{"compound": "Mo2ZnMgN4", "space_group": "P-3m1, no. 164", "method": "r2SCAN", "energy above hull [meV/atom]": 60, "cohesive energy [eV/atom]": 4.89, "density [g/cm³]": 7.11}
{"compound": "Sn2BaSb2", "space_group": "I4/mmm, no. 139", "method": "r²SCAN+rVV10", "nearest neighbours (Sn–Sn) [Å]": 2.94, "nearest neighbours (Sn–Sb) [Å]": 3.05, "nearest neighbours (Ba–Sn) [Å]": 3.45}
{"compound": "Ti4Ru5Al", "space_group": "P4/mmm", "method": "r2SCAN", "electrons per atom (filled shells, Ti 3d)": 2.7, "band centre from the Fermi level (filled shells, Ti 3d) [eV]": -2.48, "electrons per atom (filled shells, Ru 4d)": 7.4, "band centre from the Fermi level (filled shells, Ru 4d) [eV]": -2.63, "electrons per atom (filled shells, Al 3p)": 2.1, "band centre from the Fermi level (filled shells, Al 3p) [eV]": -3.57}
{"compound": "Mg2CoGa3", "space_group": "P63/mmc", "method": "r2SCAN", "volume [Å³/atom]": 15.7}